Simulation summary

Compound; System; Theory; Remark; Result
hydroxylated α-cristobalite SiO2(101) with 4.9 single silanols per nm²; "reaction O-Cu(hfac)* + HCOOH → O-Cu(O2CH)* + Hhfac (co-reactant's ligand exchange; following O-H* + Cu(hfac)2 → O-Cu(hfac)* + Hhfac; the grafted Cu is bonded to one O of the surface), 1.63 nm² surface cell"; r2SCAN+rVV10; the saddle may be that of another motion; "ΔZPE‡ (transition state minus adsorbed state) 0.00 eV; ZPE contribution to the saddle-point energy relative to the separated reactants 0.01 eV"
amorphous In-Ga-O with In:Ga = 1:1; "O atom (bonded to 3 In and 1 Ga; 3.07 Å from the defect) at an O vacancy (charge +2; the missing O was bonded to 1 In and 2 Ga; nearest metals Ga at 1.9 Å, Ga at 2.1 Å, In at 2.4 Å, In at 3.4 Å and In at 3.6 Å)"; DFT-r2SCAN; "not checked against measurements; a learned potential made the glass; without the cell's charged background, about 0.2 eV higher per unit of positive charge; with the core hole its sign may differ"; "initial-state O 1s core-level shift (CLS) from the mean O binding energy in the defect-free film 0.44 eV; O 1s binding energy shift without final-state effects, relative to the same atom in the absence of the defect 0.25 eV"